First-principles data

[r2SCAN meta-GGA] ScCoBN [P4/nmm]: volume per atom = 9.9 Å3/atom
[r2SCAN meta-GGA] Ag3Au4In [I4/mmm]: volume per atom = 17.9 Å3/atom
[r2SCAN meta-GGA] Y₂Pt₃ [No. 12]: volume per atom = 20.4 Å3/atom
[r2SCAN+rVV10] C9H7ClF3NO4S [P-1]: volume per atom = 10.8 Å3/atom